DFT results

tetragonal NbFe6Ir (space group P4/mmm) was studied in GGA-PBEsol, where its enthalpy of formation equals -0.03 eV atom⁻¹. Within rSCAN, orthorhombic GeSi5 (space group C222) (biaxial ε∥ = +1.5%, (001) plane) is found to have a hole effective mass (harmonic mean over directions) of 0.205 m0, an energy relative to the unstrained structure of 4.987 meV/atom and a mean biaxial stress (tension positive) of 2.552 GPa.